Computed values

r2SCAN+rVV10 run on BaPtBi3 (space group Pmn21) finished: σ_abs/V for a small spherical nanoparticle in water at λ = 400–700 nm = 16 μm²/μm³, σ_abs/V for a small spherical nanoparticle in water at λ = 700–1350 nm = 6.0 μm²/μm³